Simulation summary

[MACE-MPA-0 (machine-learned potential)] Pt-Cu-Al compound Pt2CuAl (P2/m) (remark: without LO-TO splitting): top zone-centre optical mode = 279 cm-1